DFT results

Compound  Case  Functional  Remark  Equilibrium defect charge state across the full band gap of GaAs [e]
O vacancy with 2 added F near the interface of Al₂O₃ on Ga-terminated GaAs(001)  0.1 Å into the amorphous Al2O3 from interface 1, the upper cation-terminated (001) face of GaAs against Al2O3  HISS  one site in one model; shallow levels aren't counted  0.00